Computed values

[r2SCAN] K₅La₄Si₄O₁₆F (I-4, no. 82): max. thickness-shear k² = 0.1 %, thin-film piezo coefficient e31f (max.) = 0.17 C m⁻², highest figure of merit for piezoelectric energy harvesting = 0.25 GPa
[r²SCAN+rVV10 and r²SCAN] BaAu₂SnS₄ (C222₁, no. 20): max. thickness-shear k² = 0.2 %, thin-film piezo coefficient e31f (max.) = 0.07 C m⁻², highest figure of merit for piezoelectric energy harvesting = 0.1 GPa